Simulation summary

Calculations on Ti3SiN2 (P6_3/mmc, hexagonal) with optB88-vdW yield an electronic density of states near the Fermi level (within about 0.4 eV) of 0.409 states/eV per atom.

Calculations on IrCoGe4 (P4/mmm, tetragonal) with DFT-LDA yield an electronic density of states near the Fermi level (within about 0.4 eV) of 0.444 states/eV per atom.

With HSE06 hybrid DFT, we obtain for GaBi (P4/nmm) (remark: doubtful) an electronic density of states near the Fermi level (within about 0.4 eV) of 0.200 states/eV per atom.

Calculations on Ba4Pd4Te3Se (Imm2) with BEEF-vdW yield an electronic density of states near the Fermi level (within about 0.4 eV) of 0.107 states/eV per atom.

Calculations on BaCuSn3 (I4mm) with r2SCAN meta-GGA yield an electronic density of states near the Fermi level (within about 0.4 eV) of 0.268 states/eV per atom.

Calculations on IrRh3Cu (Cm) with DFT-LDA yield an electronic density of states near the Fermi level (within about 0.4 eV) of 1.111 states/eV per atom.

Calculations on WV3S8 (P-6m2, hexagonal) with r²SCAN+D3(BJ)+SOC yield an electronic density of states near the Fermi level (within about 0.4 eV) of 0.206 states/eV per atom, a maximum site-projected spin moment of 0.998 μB and a largest absolute orbital contribution to an atom's magnetic moment of 0.007 μB.

Calculations on HfZrSb (C2/c, monoclinic) with HSE03 yield an electronic density of states near the Fermi level (within about 0.4 eV) of 0.538 states/eV per atom and a mixing energy relative to Zr2Sb and Hf2Sb in the I4/mmm structure of -3.047 meV atom⁻¹.

With r²SCAN+rVV10, we obtain for Y5In (P4/mmm, tetragonal) an electronic density of states near the Fermi level (within about 0.4 eV) of 1.282 states/eV per atom.

With HSEsol, we obtain for BaCuAg (Amm2, orthorhombic) an electronic density of states near the Fermi level (within about 0.4 eV) of 0.369 states/eV per atom and a mixing energy relative to BaAg2 and BaCu2 in the P6/mmm structure of 7.761 meV atom⁻¹.

In the lab, Fe (Im-3m) shows a shear modulus of 81.6 GPa (293 K, soft). In the lab, Fe (α, bcc, Im-3m) shows a Young's modulus of 207 GPa (298 K). With DFT-LDA, we obtain for Fe (Fm-3m, cubic) (remark: doubtful) an electronic density of states near the Fermi level (within about 0.4 eV) of 1.589 states/eV per atom, a G_H of 198.8 GPa, a Hill-averaged Young's modulus of 500.1 GPa, an elastic tensor component C11 of 506.1 GPa, an elastic tensor component C12 of 263.4 GPa and an elastic tensor component C44 of 276.8 GPa.

Calculations on InGaAlBSb4 (Pm) with DFT-LDA yield an electronic density of states near the Fermi level (within about 0.4 eV) of 0.081 states/eV per atom and a highest zone-center phonon frequency of the computed cell of 496.4 cm-1.